Calculated properties

Ru (P63/mmc), O trapped at a vacancy, O next to 3 Ru, including the vacancy's formation, O taken from H2O with release of H2 by RPBE on rescaled r2SCAN geometries (remark: not checked against measurements) -> E_sol (no ZPE) 4.07 eV, energy of dissolution (r2SCAN ZPVE included) 3.86 eV
amorphous sp²-BN, one Xe atom, energetically preferred site in one glass model, centered 2.82 Å from the nearest atom of the unperturbed network, closest approach Xe–N at 3.09 Å by r2SCAN on r2SCAN+rVV10 geometries (remark: not checked against measurements; the glass is a bond-switching model) -> E(host + dissolved gas) − E(host) − E(free gas) 0.84 eV